First-principles data

Calculations on Cl on the Se site in MnSe (manganese selenide) (space group C2/m, No. 12) (+2% (11-20) epitaxial strain, dopant fraction 1/18) with AM05 (remark: doubtful) yield a net magnetic moment of the simulation cell (spin only) of 0.002 μ_B and a largest on-site spin moment of 4.075 μ_B.

With GGA-PBE, we obtain for Ge on the P site in Al2NP (space group Cm, No. 8) (at a (10-10) biaxial strain of -2.25% (ordered structure's axes), site fraction 1/8) (remark: doubtful) a net magnetic moment of the simulation cell (spin only) of 0.480 μ_B and a largest on-site spin moment of 0.060 μ_B.

With PW91, we obtain for Ti on the Al site (site 1 of 2) in InGaAl2Se6 (space group P1, No. 1) (doped with 16.7% titanium) a net magnetic moment of the simulation cell (spin only) of 0.999 μ_B and a largest on-site spin moment of 0.752 μ_B.

With GGA-PBEsol, we obtain for Cu on the Co site in double perovskite Ba2CoWO6 (substitution level 1/4) a net magnetic moment of the simulation cell (spin only) of 9.263 μ_B and a largest on-site spin moment of 2.627 μ_B.

With PBE+D3(BJ), we obtain for a neutral vacancy on the N sublattice (site 3 of 8) in GeSi2N4 (space group Pm, No. 6) (28-atom supercell) (remark: doubtful) a net magnetic moment of the simulation cell (spin only) of 0.498 μ_B and a largest on-site spin moment of 0.092 μ_B.

With revTPSS, we obtain for La on the Ca site in cotunnite-type calcium hydride (space group Pnma, No. 62) (substitution level 1/8) (remark: doubtful) a net magnetic moment of the simulation cell (spin only) of 0.473 μ_B and a largest on-site spin moment of 0.088 μ_B.

Calculations on a neutral vacancy on the Ga sublattice in ScCu2GaO4 (space group P-3m1, No. 164) (32-atom supercell) with r2SCAN+D3(BJ)-ATM yield a net magnetic moment of the simulation cell (spin only) of 3 μ_B and a largest on-site spin moment of 0.234 μ_B.

With LDA, we obtain for a neutral vacancy on the S sublattice (site 2 of 3) in HfZrS3Se (space group P3m1, No. 156) (24-atom supercell) (remark: doubtful: the moment doesn't fit the electron count, so bands are partly filled on this k-mesh) a net magnetic moment of the simulation cell (spin only) of 0.746 μ_B and a largest on-site spin moment of 0.092 μ_B.

With GGA-PBEsol, we obtain for a neutral vacancy on the P sublattice (next to 1 Al and 3 Ga) in GaAlP2 (space group R3m, No. 160) (32-atom supercell) (remark: doubtful) a net magnetic moment of the simulation cell (spin only) of 0.111 μ_B and a largest on-site spin moment of 0.009 μ_B.

Calculations on Sn on the Al site in chalcopyrite silver aluminum telluride (doped with 10% tin) with LDA (remark: doubtful) yield a net magnetic moment of the simulation cell (spin only) of 0.264 μ_B and a largest on-site spin moment of 0.033 μ_B.

Calculations on C on the N site (next to 2 Ge) in NaLiGe2Si2N6 (space group Cm, No. 8) (doped with 16.7% carbon) with r2SCAN+rVV10 yield a net magnetic moment of the simulation cell (spin only) of 1 μ_B and a largest on-site spin moment of 0.394 μ_B.

Calculations on Sb on a lattice site in S (sulfur) (space group P3221, No. 154) (substitution level 1/27) with r²SCAN yield a net magnetic moment of the simulation cell (spin only) of 1 μ_B and a largest on-site spin moment of 0.338 μ_B.

With r2SCAN+rVV10, we obtain for C on the N site (site 1 of 2) in orthorhombic magnesium germanium nitride (space group Pna21, No. 33) (substitution level 1/16) a net magnetic moment of the simulation cell (spin only) of 1 μ_B and a largest on-site spin moment of 0.367 μ_B.

Calculations on a neutral vacancy on the S sublattice (site 3 of 3) in TiSnS3Se (space group P3m1, No. 156) (24-atom supercell) with PBE+D3(BJ) yield a net magnetic moment of the simulation cell (spin only) of 1.937 μ_B and a largest on-site spin moment of 0.429 μ_B.

Calculations on Pb on the Na site in rock salt sodium fluoride (substitution level 1/16) with GGA-PBE yield a net magnetic moment of the simulation cell (spin only) of 1 μ_B and a largest on-site spin moment of 0.118 μ_B.

Calculations on C substituting for N (next to 3 Ga and 1 In) in In2GaAl2N5 (space group R3m) (1 in 15) with HSEsol (remark: doubtful) yield a net magnetic moment of the simulation cell (spin only) of 0.000 μ_B and a largest on-site spin moment of 0.003 μ_B.

Calculations on As on the S site in Zr3S2Se4 (space group P-3m1, No. 164) (substitution level 1/8) with r2SCAN+D3(BJ) (remark: doubtful) yield a net magnetic moment of the simulation cell (spin only) of 0.333 μ_B and a largest on-site spin moment of 0.064 μ_B.

Calculations on Co substituting for Ru in RuS2 (space group Pnnm) (1 in 8) with GGA-PBE yield a net magnetic moment of the simulation cell (spin only) of 0.987 μ_B and a largest on-site spin moment of 0.833 μ_B.

With GGA-PBEsol, we obtain for a neutral Hf vacancy (10-fold site) in Hf2CoAuSn2 (space group R3m) (24-atom cell) (remark: doubtful: the moment doesn't fit the electron count, so bands are partly filled on this k-mesh) a net magnetic moment of the simulation cell (spin only) of 1.257 μ_B and a largest on-site spin moment of 0.340 μ_B.

Calculations on As substituting for S (site 4 of 5) in Hf2ZrS5Se (space group P3m1) (1 in 20) with r2SCAN+rVV10 (remark: doubtful) yield a net magnetic moment of the simulation cell (spin only) of 0.344 μ_B and a largest on-site spin moment of 0.061 μ_B.

Calculations on a neutral Al vacancy in wurtzite AlN (space group P63mc) (under +1% of biaxial strain in the (0001) plane, 36-atom cell) with GGA-PBEsol yield a net magnetic moment of the simulation cell (spin only) of 3 μ_B and a largest on-site spin moment of 0.430 μ_B.

With r²SCAN, we obtain for a neutral Al antisite on the P site in wurtzite aluminum phosphide (space group P63mc, No. 186) (36-atom supercell) a net magnetic moment of the simulation cell (spin only) of 1.996 μ_B and a largest on-site spin moment of 0.184 μ_B.

Calculations on a neutral vacancy on the B sublattice (site 2 of 2) in AlBN2 (space group Cm, No. 8) (-0.5% biaxial strain in the (001) plane of the ordered structure, 32-atom supercell) with GGA-PBE yield a net magnetic moment of the simulation cell (spin only) of 3 μ_B.

With r²SCAN, we obtain for S on the P site in a sheet of PbPTe3 (substitution level 1/6) (remark: doubtful) a net magnetic moment of the simulation cell (spin only) of 0.500 μ_B and a largest on-site spin moment of 0.066 μ_B.

Calculations on a neutral In vacancy in a sheet of InTe (36-atom cell) with r2SCAN+rVV10 (remark: doubtful: the moment doesn't fit the electron count, so bands are partly filled on this k-mesh) yield a net magnetic moment of the simulation cell (spin only) of 0.814 μ_B and a largest on-site spin moment of 0.020 μ_B.

Calculations on a neutral vacancy on the Ga sublattice in Sc2InGaO6 (space group R3, No. 146) (40-atom supercell) with GGA-PBEsol yield a net magnetic moment of the simulation cell (spin only) of 2.999 μ_B and a largest on-site spin moment of 0.377 μ_B.

With r²SCAN, we obtain for a neutral vacancy on the Al sublattice (site 2 of 3) in InGa2Al3N6 (space group Cm, No. 8) (36-atom supercell) a net magnetic moment of the simulation cell (spin only) of 3.001 μ_B and a largest on-site spin moment of 0.504 μ_B.

Calculations on Y substituting for Zr in HfZrO4 (space group I-4m2) (20% Y) with GGA-PBEsol yield a net magnetic moment of the simulation cell (spin only) of 0.990 μ_B and a largest on-site spin moment of 0.113 μ_B.

Calculations on Te on the As site in Al2AsSb (space group P3m1, No. 156) (substitution level 1/9) with r²SCAN (remark: doubtful) yield a net magnetic moment of the simulation cell (spin only) of 0.000 μ_B and a largest on-site spin moment of 0.000 μ_B.

Calculations on Zn substituting for Al in LaAlO3 (space group Imma) (1 in 8) with PBE+D3(BJ) (remark: doubtful: a missing or small moment may come from starting with too little spin, or none) yield a net magnetic moment of the simulation cell (spin only) of 0.000 μ_B and a largest on-site spin moment of 0.000 μ_B.

Calculations on a neutral Ba vacancy in Ba2ZnGe2O7 (space group P-421m) (24-atom cell) with r²SCAN yield a net magnetic moment of the simulation cell (spin only) of 2 μ_B and a largest on-site spin moment of 0.219 μ_B.

Calculations on a neutral vacancy on the Ga sublattice (site 1 of 3) in Ga3Al2N5 (space group Cm, No. 8) (30-atom supercell) with GGA-PBEsol yield a net magnetic moment of the simulation cell (spin only) of 3 μ_B and a largest on-site spin moment of 0.453 μ_B.